Calculated properties

According to HSE06, Ge_Si-v_Si in 4H-SiC (on the quasi-cubic site of Si and the quasi-cubic site of Si, net spin 2 μB at charge -2 and 1 μB at charge -3) (remark: the spin is unsure; the pair isn't bound at some charges; such values missed their lab check) has a relaxation energy (charge -2, from the geometry of charge -3) of 0.33 eV, a Huang Rhys factor (charge -2, from the geometry of charge -3) of 4.4, an effective phonon energy (charge -2, along the -2/-3 configuration coordinate) of 64 meV, a relaxation energy (charge -3, from the geometry of charge -2) of 0.35 eV, a Huang Rhys factor (charge -3, from the geometry of charge -2) of 4.6 and an effective phonon energy (charge -3, along the -2/-3 configuration coordinate) of 69 meV.

At the r²SCAN level, Cd_Ga-Mg_Ga in wurtzite GaN [P63mc, no. 186] (net spin 2 μB at charge 0 and 1 μB at charge -1) (remark: such values missed their lab check) shows a relaxation energy (charge 0, from the geometry of charge -1) of 0.17 eV, a Huang Rhys factor (charge 0, from the geometry of charge -1) of 2.5, an effective phonon energy (charge 0, along the 0/-1 configuration coordinate) of 26 meV, a relaxation energy (charge -1, from the geometry of charge 0) of 0.18 eV, a Huang Rhys factor (charge -1, from the geometry of charge 0) of 2.7 and an effective phonon energy (charge -1, along the 0/-1 configuration coordinate) of 32 meV.